Computed values

Formula & Space group & Case & Method & Result \\
\hline
In$_{4}$TeSe$_{2}$S & P3m1 & -3.6% uniaxial strain along [1-100] & SevenNet-l3i5+D3(BJ) (machine-learned potential) & atomic volume 30.1 Å³/atom \\
Mg$_{3}$Zn$_{2}$Se$_{5}$ & Immm & - & rSCAN & theoretical lowest direct bandgap 0.968 eV \\
ScIn$_{3}$Al$_{2}$N$_{6}$ & P3m1 & +3% uniaxial strain along [0001] & PBEsol & elastic strain energy 7.934 meV atom⁻¹; uniaxial stress (tension positive) 6.533 GPa \\
Ga5P3As2 & R3m & -4.5% uniaxial strain along [1-100] & PET-OMat-S (machine-learned potential) & atomic volume 21.5 Å³/atom \\